bixbyite In2O3 (space group Ia-3), Ga on In's site next to Ga on In's site, charge +1, spin 1/2, on the In site with 6 O at a mean 2.18 Å and the In site with 6 O at a mean 2.19 Å, about C1 symmetry, nucleus: In with 6 O at 2.09 to 2.32 Å, 4.85 Å from the atom with the most spin; PBEsol on HSE06 geometries; NQCC of ¹¹⁵In -186 MHz; atomic spin population (Voronoi partitioning) 0.001 electrons